{"compound": "tetragonal NdYIn2Al4", "space_group": "#123", "method": "MACE-MPA-0 (machine-learned potential)", "remark": "without LO-TO splitting", "highest zone-center phonon [cm-1]": 232}
{"compound": "rhombohedral Ga3Al5P7As", "space_group": "#160", "system": "under biaxial strain of +1.5% in the (0001) plane", "method": "DFT (r2SCAN)", "volume [Å³/atom]": 21.2}